{"compound": "free pair of neutral phosphorus and copper atoms", "system": "lowest-lying state found, rV(r)/(Z_1Z_2) in atomic units", "method": "scalar-relativistic r2SCAN", "remark": "not checked against measurements", "φ(r = 0.5 Å)": 0.0669, "φ(r = 0.6 Å)": 0.0465, "φ(r = 0.7 Å)": 0.0307, "φ(r = 0.8 Å)": 0.0199, "φ(r = 0.9 Å)": 0.0131, "φ(r = 1 Å)": 0.00889}
{"compound": "free pair of neutral antimony and xenon atoms", "system": "lowest-lying state found, rV(r)/(Z_1Z_2) in atomic units", "method": "scalar-relativistic r2SCAN", "remark": "not checked against measurements", "φ(r = 0.35 Å)": 0.0874, "φ(r = 0.4 Å)": 0.0701, "φ(r = 0.45 Å)": 0.0568, "φ(r = 0.5 Å)": 0.0467, "φ(r = 0.6 Å)": 0.0314, "φ(r = 0.7 Å)": 0.0218}
{"compound": "isolated neutral Hg–Hg diatomic system", "system": "lowest-lying state found, rV(r)/(Z_1Z_2) in atomic units", "method": "scalar-relativistic r2SCAN", "remark": "not checked against measurements", "φ(r = 2.8 Å)": 1.75e-06, "φ(r = 3 Å)": -1.51e-06}
{"compound": "free pair of neutral nickel and strontium atoms", "system": "lowest-lying state found, rV(r)/(Z_1Z_2) in atomic units", "method": "scalar-relativistic r2SCAN", "remark": "not checked against measurements", "φ(r = 0.25 Å)": 0.176, "φ(r = 0.3 Å)": 0.138, "φ(r = 0.35 Å)": 0.107, "φ(r = 0.4 Å)": 0.0850, "φ(r = 0.45 Å)": 0.0687, "φ(r = 0.5 Å)": 0.0556}
{"compound": "free pair of neutral iodine and bismuth atoms", "system": "lowest-lying state found, rV(r)/(Z_1Z_2) in atomic units", "method": "scalar-relativistic r2SCAN", "remark": "not checked against measurements; lacks spin-orbit coupling, which matters here", "φ(r = 2 Å)": 0.000188, "φ(r = 2.2 Å)": 3.42e-05, "φ(r = 2.4 Å)": -4.92e-05, "φ(r = 2.6 Å)": -8.99e-05}
{"compound": "free pair of neutral carbon and krypton atoms", "system": "lowest-lying state found, rV(r)/(Z_1Z_2) in atomic units", "method": "scalar-relativistic r2SCAN", "remark": "not checked against measurements", "φ(r = 1.5 Å)": 0.00203, "φ(r = 1.6 Å)": 0.00135, "φ(r = 1.8 Å)": 0.000554, "φ(r = 2 Å)": 0.000155, "φ(r = 2.2 Å)": -3.15e-05, "φ(r = 2.4 Å)": -0.000101}
{"compound": "free pair of neutral antimony and lead atoms", "system": "lowest-lying state found, rV(r)/(Z_1Z_2) in atomic units", "method": "scalar-relativistic r2SCAN", "remark": "not checked against measurements", "φ(r = 0.4 Å)": 0.0597, "φ(r = 0.45 Å)": 0.0472, "φ(r = 0.5 Å)": 0.0382, "φ(r = 0.6 Å)": 0.0259, "φ(r = 0.7 Å)": 0.0176, "φ(r = 0.8 Å)": 0.0122}
{"compound": "free pair of neutral nickel and lead atoms", "system": "lowest-lying state found, rV(r)/(Z_1Z_2) in atomic units", "method": "scalar-relativistic r2SCAN", "remark": "not checked against measurements", "φ(r = 0.8 Å)": 0.0119, "φ(r = 0.9 Å)": 0.00827}
{"compound": "free pair of neutral tin and mercury atoms", "system": "lowest-lying state found, rV(r)/(Z_1Z_2) in atomic units", "method": "scalar-relativistic r2SCAN", "remark": "not checked against measurements", "φ(r = 0.9 Å)": 0.00823, "φ(r = 1 Å)": 0.00584, "φ(r = 1.1 Å)": 0.00419, "φ(r = 1.2 Å)": 0.00299, "φ(r = 1.3 Å)": 0.00211, "φ(r = 1.4 Å)": 0.00147}
{"compound": "an isolated pair of neutral Sr and Mo atoms", "system": "lowest electronic state found, the interaction energy over the bare nuclei's repulsion", "method": "scalar-relativistic r2SCAN", "remark": "not checked against measurements; the basis may hold a barely bound electron too tightly", "φ(r = 0.35 Å)": 0.100}
{"compound": "an isolated pair of neutral As and Ta atoms", "system": "lowest electronic state found, the interaction energy over the bare nuclei's repulsion", "method": "scalar-relativistic r2SCAN", "remark": "not checked against measurements; lacks spin-orbit coupling, which matters here", "φ(r = 1.6 Å)": 0.000461, "φ(r = 1.8 Å)": 3.87e-05, "φ(r = 2 Å)": -0.000167, "φ(r = 2.2 Å)": -0.000246}
{"compound": "free pair of neutral osmium and bismuth atoms", "system": "lowest-lying state found, rV(r)/(Z_1Z_2) in atomic units", "method": "scalar-relativistic r2SCAN", "remark": "not checked against measurements; lacks spin-orbit coupling, which matters here", "φ(r = 1.2 Å)": 0.00208, "φ(r = 1.3 Å)": 0.00147, "φ(r = 1.4 Å)": 0.00103, "φ(r = 1.5 Å)": 0.000714, "φ(r = 1.6 Å)": 0.000487, "φ(r = 1.8 Å)": 0.000181}
{"compound": "free pair of neutral aluminum and phosphorus atoms", "system": "lowest-lying state found, rV(r)/(Z_1Z_2) in atomic units", "method": "scalar-relativistic r2SCAN", "remark": "not checked against measurements", "φ(r = 0.125 Å)": 0.444, "φ(r = 0.15 Å)": 0.392, "φ(r = 0.2 Å)": 0.306, "φ(r = 0.25 Å)": 0.241, "φ(r = 0.3 Å)": 0.193, "φ(r = 0.35 Å)": 0.159}
{"compound": "free pair of neutral sodium and zinc atoms", "system": "lowest-lying state found, rV(r)/(Z_1Z_2) in atomic units", "method": "scalar-relativistic r2SCAN", "remark": "not checked against measurements", "φ(r = 0.15 Å)": 0.348, "φ(r = 0.2 Å)": 0.266, "φ(r = 0.25 Å)": 0.213, "φ(r = 0.3 Å)": 0.168, "φ(r = 0.35 Å)": 0.132, "φ(r = 0.4 Å)": 0.105}
{"compound": "an isolated pair of neutral Nb and In atoms", "system": "lowest electronic state found, the interaction energy over the bare nuclei's repulsion", "method": "scalar-relativistic r2SCAN", "remark": "not checked against measurements", "φ(r = 1.4 Å)": 0.00220, "φ(r = 1.5 Å)": 0.00159, "φ(r = 1.6 Å)": 0.00114, "φ(r = 1.8 Å)": 0.000550, "φ(r = 2 Å)": 0.000210, "φ(r = 2.2 Å)": 4.83e-06}
{"compound": "an isolated pair of neutral Pd and In atoms", "system": "lowest electronic state found, the interaction energy over the bare nuclei's repulsion", "method": "scalar-relativistic r2SCAN", "remark": "not checked against measurements", "φ(r = 0.35 Å)": 0.0940, "φ(r = 0.4 Å)": 0.0739, "φ(r = 0.45 Å)": 0.0599, "φ(r = 0.5 Å)": 0.0495, "φ(r = 0.6 Å)": 0.0339, "φ(r = 0.7 Å)": 0.0226}
{"compound": "free pair of neutral magnesium and cesium atoms", "system": "lowest-lying state found, rV(r)/(Z_1Z_2) in atomic units", "method": "scalar-relativistic r2SCAN", "remark": "not checked against measurements", "φ(r = 1.8 Å)": 0.00200, "φ(r = 2 Å)": 0.00129, "φ(r = 2.2 Å)": 0.000866, "φ(r = 2.4 Å)": 0.000591, "φ(r = 2.6 Å)": 0.000405, "φ(r = 2.8 Å)": 0.000277}
{"compound": "free pair of neutral tellurium and barium atoms", "system": "lowest-lying state found, rV(r)/(Z_1Z_2) in atomic units", "method": "scalar-relativistic r2SCAN", "remark": "not checked against measurements", "φ(r = 1.4 Å)": 0.00263, "φ(r = 1.5 Å)": 0.00199, "φ(r = 1.6 Å)": 0.00149, "φ(r = 1.8 Å)": 0.000805, "φ(r = 2 Å)": 0.000364, "φ(r = 2.2 Å)": 7.21e-05}
{"compound": "free pair of neutral potassium and thallium atoms", "system": "lowest-lying state found, rV(r)/(Z_1Z_2) in atomic units", "method": "scalar-relativistic r2SCAN", "remark": "not checked against measurements; lacks spin-orbit coupling, which matters here", "φ(r = 1.6 Å)": 0.00139, "φ(r = 1.8 Å)": 0.000789, "φ(r = 2 Å)": 0.000436, "φ(r = 2.2 Å)": 0.000228, "φ(r = 2.4 Å)": 0.000105, "φ(r = 2.6 Å)": 3.56e-05}
{"compound": "free pair of neutral chromium and krypton atoms", "system": "lowest-lying state found, rV(r)/(Z_1Z_2) in atomic units", "method": "scalar-relativistic r2SCAN", "remark": "not checked against measurements", "φ(r = 1.2 Å)": 0.00521, "φ(r = 1.3 Å)": 0.00380, "φ(r = 1.4 Å)": 0.00279, "φ(r = 1.5 Å)": 0.00204, "φ(r = 1.6 Å)": 0.00150, "φ(r = 1.8 Å)": 0.000827}
{"compound": "free pair of neutral rhodium and rhenium atoms", "system": "lowest-lying state found, rV(r)/(Z_1Z_2) in atomic units", "method": "scalar-relativistic r2SCAN", "remark": "not checked against measurements; lacks spin-orbit coupling, which matters here", "φ(r = 1.1 Å)": 0.00317, "φ(r = 1.2 Å)": 0.00207, "φ(r = 1.3 Å)": 0.00131, "φ(r = 1.4 Å)": 0.000799, "φ(r = 1.5 Å)": 0.000458, "φ(r = 1.6 Å)": 0.000234}
{"compound": "free pair of neutral potassium and krypton atoms", "system": "lowest-lying state found, rV(r)/(Z_1Z_2) in atomic units", "method": "scalar-relativistic r2SCAN", "remark": "not checked against measurements", "φ(r = 2 Å)": 0.00114, "φ(r = 2.2 Å)": 0.000645, "φ(r = 2.4 Å)": 0.000357, "φ(r = 2.6 Å)": 0.000196, "φ(r = 2.8 Å)": 0.000108, "φ(r = 3 Å)": 6.11e-05}
{"compound": "free pair of neutral argon and rubidium atoms", "system": "lowest-lying state found, rV(r)/(Z_1Z_2) in atomic units", "method": "scalar-relativistic r2SCAN", "remark": "not checked against measurements", "φ(r = 0.5 Å)": 0.0661, "φ(r = 0.6 Å)": 0.0455, "φ(r = 0.7 Å)": 0.0335, "φ(r = 0.8 Å)": 0.0254, "φ(r = 0.9 Å)": 0.0194, "φ(r = 1 Å)": 0.0146}
{"compound": "free pair of neutral cobalt and zirconium atoms", "system": "lowest-lying state found, rV(r)/(Z_1Z_2) in atomic units", "method": "scalar-relativistic r2SCAN", "remark": "not checked against measurements", "φ(r = 0.6 Å)": 0.0374, "φ(r = 0.7 Å)": 0.0238, "φ(r = 0.8 Å)": 0.0150}